First-principles data

compound; system; functional; mean Pt-O bond length between added atoms and substrate [Å]; mean Si-O bond length between added atoms and substrate [Å]
I4/mmm Pt2Si(112) with 8.1 O atoms per nm², deposited at random and annealed; mean of 2 samples, 137 Å² surface cell; DFT-r2SCAN; 2.16; 1.62